DFT results

Formula	Method	Remark	lg(k$_{des}$/s⁻¹) at T = 200 °C	lg(k$_{des}$/s⁻¹) at T = 300 °C	lg(k$_{des}$/s⁻¹) at T = 400 °C
CH$_{2}$NH adsorbed at the Al-terminated γ-TiAl(110) surface	detailed balance with unit sticking on optB88-vdW//rev-vdW-DF2	the same calculation in rev-vdW-DF2 missed its lab check on binding energies	1.3	4.2	6.2
Si-terminated MoSi$_{2}$(10$\bar{1}$1) slab (hexagonal bulk structure) with SiCl$_{3}$CH$_{3}$ adsorbed	detailed balance with unit sticking on rev-vdW-DF2	this method missed its lab check on binding energies	11.7	12.4	12.8
MoCl$_{5}$(ads) on Mo(111)	detailed balance with unit sticking on rev-vdW-DF2	this method missed its lab check on binding energies; some starts fell apart, so it may be short-lived	-54.8	-42.1	-33.2
HCN adsorbed on Ru(10-15)	detailed balance with unit sticking on r²SCAN+rVV10//rev-vdW-DF2	the same calculation in rev-vdW-DF2 missed its lab check on binding energies	-13.8	-8.4	-4.7
HCN(ads) on Ir(111)	detailed balance with unit sticking on RPBE//rev-vdW-DF2	the same calculation in rev-vdW-DF2 missed its lab check on binding energies	10.3	11.5	12.3
SiH$_{3}$CH$_{3}$/C49-TiSi$_{2}$(021) (Si-terminated, a < c < b)	detailed balance with unit sticking on rev-vdW-DF2	this method missed its lab check on binding energies	12.5	12.9	13.2
TaF5 adsorbed on Al-terminated Al3Ta(110)	detailed balance with unit sticking on r²SCAN+rVV10//rev-vdW-DF2	the same calculation in rev-vdW-DF2 missed its lab check on binding energies	-8.5	-3.9	-0.7
Al(EtCp) adsorbed on Al/Co-terminated CoAl(110)	detailed balance with unit sticking on r²SCAN+rVV10//rev-vdW-DF2	the same calculation in rev-vdW-DF2 missed its lab check on binding energies; the slab's lower magnetic state isn't used	-20.7	-14.0	-9.3
(CH$_{3}$)$_{3}$CNH$_{2}$(ads) on Rh(111)	detailed balance with unit sticking on optB88-vdW//rev-vdW-DF2	the same calculation in rev-vdW-DF2 missed its lab check on binding energies	1.7	4.4	6.2
adsorbed SiClI$_{3}$ on Si-terminated CoSi$_{2}$(111)	detailed balance with unit sticking on r²SCAN+rVV10//rev-vdW-DF2	the same calculation in rev-vdW-DF2 missed its lab check on binding energies	10.8	11.8	12.6
CH$_{3}$CN on the Ni/Si-terminated NiSi(010) surface (b < a < c setting)	detailed balance with unit sticking on RPBE//rev-vdW-DF2	the same calculation in rev-vdW-DF2 missed its lab check on binding energies	6.9	8.6	9.8
adsorbed RhF$_{6}$ on Al/Rh-terminated RhAl(110)	detailed balance with unit sticking on r²SCAN+rVV10//rev-vdW-DF2	the same calculation in rev-vdW-DF2 missed its lab check on binding energies; some starts fell apart, so it may be short-lived	-47.8	-36.8	-29.1
AlH2Br adsorbed on Al/Sc-terminated Al3Sc(111)	detailed balance with unit sticking on r²SCAN+rVV10//rev-vdW-DF2	the same calculation in rev-vdW-DF2 missed its lab check on binding energies; some starts fell apart, so it may be short-lived	-3.2	0.2	2.6
NO adsorbed on Si-terminated Mo3Si(110)	detailed balance with unit sticking on rev-vdW-DF2	this method missed its lab check on binding energies	-8.1	-3.9	-1.0
Al(N(CH3)2)Cl2 adsorbed on Al-terminated θ-CuAl2(001)	detailed balance with unit sticking on r²SCAN+rVV10//rev-vdW-DF2	the same calculation in rev-vdW-DF2 missed its lab check on binding energies	-7.2	-2.8	0.2